A (11-20) slab of B2PSb in R3m (6.9 Å film) was studied in vdW-DF-cx, where its CBM depth below vacuum equals 4.69 eV.

A (100) slab of InNa4Br5 in I4/m (4.8 Å film) was studied in HSE06 hybrid DFT, where its CBM depth below vacuum equals 2.18 eV.

A (001) slab of Ti2TaO6 in P4_2/mnm (4.5 Å film) was studied in r2SCAN meta-GGA, where its CBM depth below vacuum equals 3.18 eV.

Within DFT (PBEsol), a (11-20) slab of ScYCSe in R3m (5.4 Å film) is found to have a CBM depth below vacuum of 3.01 eV.

A (10-11) slab of In2Te3 in R-3c (6.1 Å film) was studied in r2SCAN meta-GGA, where its CBM depth below vacuum equals 4.60 eV.

The (11-20) surface of In3GaP2Sb2 in R3m (8.6 Å film) was studied in DFT-LDA, where its CBM depth below vacuum equals 4.08 eV.

Within PBEsol+D3, a (100) film of Cd2HgTe3 (about 14 Å thick ({11-20} on the underlying hexagonal axes)) is found to have a CBM depth below vacuum of 3.98 eV.

Within DFT (PBEsol), a (100) slab of AlCu2BS4 in I-4 (5.1 Å film) (remark: doubtful: the cells may differ in a second way, such as a distortion that only some of them made, so their differences needn't come from the stated change) is found to have a CBM depth below vacuum of 4.43 eV.

Within DFT (PBEsol), a (11-20) slab of LaSeF in P6_3/mmc (8.4 Å film) is found to have a CBM depth below vacuum of 3.00 eV.

Within HSE12s, a (11-20) slab of Mg2SrP2 in P-3m1 (12.8 Å film) is found to have a CBM depth below vacuum of 2.41 eV.

The (100) surface of Tl2PtCl5Br in I4mm (13.8 Å film) was studied in r2SCAN+rVV10, where its CBM depth below vacuum equals 5.55 eV.

A (10-10) slab of NiAs-type BaO (16.2 Å film) was studied in HSE06 hybrid DFT (remark: doubtful), where its CBM depth below vacuum equals 0.63 eV. Measurements on BaO (Fm-3m) find an electron affinity of 1.3 eV.